DFT results

compound, system, functional, remark, Si···N separation of the attacked centre and the leaving atom [Å], r(Si_attacked–Br_molecule) [Å], distance between the Br of the molecule and the transferred H [Å], separation between the departing nitrogen and the hydrogen being transferred [Å]
"Si-rich hydrogenated amorphous silicon nitride (a-SiN:H, 13 at.% H, Si52N56H16 supercell)", "reaction Si-N + HBr → Si-Br + H-N of one molecule with one Si-N bond, reactant complex, 1.75 Å bond chosen as representative, attacked site SiH_1N_3, leaving N bound to 3 Si at 108° and 133° to the reacting bond", r2SCAN+rVV10, the glass is a bond-switching model, 1.75, 3.42, 1.44, 2.63